Simulation summary

Within r2SCAN-D4//PBE0-D3(BJ), the gas-phase reaction AsH2(tBu) + HF → AsH2F + isobutane (remark: not checked against measurements; the barrier from the reactants' complex may be much higher) is found to have an activation enthalpy at 298 K (one step, from separated reactants) of 202.8 kJ/mol.